Simulation summary

Compound; Case; Functional; Average Al–Br bond length [Å]; Mean bond length ⟨Al–O_w⟩ [Å]; no. of H-bonds donated to outer H₂O; Number of hydrogen bonds accepted from outer-sphere water molecules
[AlBr(H₂O)₅]2+ in water; octahedral coordination, spin singlet; B3LYP-D4/C-PCM with 12 explicit outer waters; 2.552; 1.908; 10; 1